SnMg2SSe2 in I4mm by LAK → calculated bandgap 0.17 eV